First-principles data

Al-Fe-Co compound Al2FeCo3 [P-3m1]; EAM (force field); volume: 12 Å³/atom